formula  system  functional  remark  result
fluorine incorporated in place of oxygen in a low-density amorphous InGaZnO$_4$ network (mass density 4.75 g/cm³)  where the host O had bonds of 1.86 Å to Ga and 1.96, 2.00 and 2.07 Å to Zn, Fermi level at the bottom of the conduction band, with respect to 1/2 F$_2$ and 1/2 O$_2$  DD-PBE0  a learned potential made the glass; not checked against measurements; one site in one model  energy of formation for charge state +1 0.38 eV; energy of formation for charge state -1 0.10 eV
overlayer of NH$_3$ on Si-terminated C49-TiSi$_2$(021) (a < c < b setting)  in-plane cell area 1.36 nm²  RPBE//rev-vdW-DF2  not checked against measurements  E$_{ads}$ per adsorbate at 0.7 nm⁻² (average, negative = bound) -0.29 eV; E$_{ads}$ per adsorbate at 3.7 nm⁻² (average, negative = bound) -0.06 eV; E$_{ads}$ per adsorbate at 5.9 nm⁻² (average, negative = bound) 0.17 eV
a-InGaZnO (In:Ga:Zn = 4:1:1)  O atom (bonded to 4 In; 3.50 Å from the defect) at interstitial H (charge -1; as a hydroxyl; nearest metals In at 2.6 Å, In at 2.6 Å, Zn at 2.7 Å, In at 2.8 Å and In at 2.8 Å)  LAK on r2SCAN geometries  such values missed their lab check; a learned potential made the glass; metals trap two of the electrons, and in HSE06 such forms are almost never as stable as charge +1; the sign means little, as η is near 1  ¹⁷O quadrupole coupling C_Q (eQV_zz/h) -2.57 MHz
H2 adsorbed on Al-terminated Al3Ta(110)  -  rev-vdW-DF2  -  H–H bond length in the adsorbate 0.75 angstrom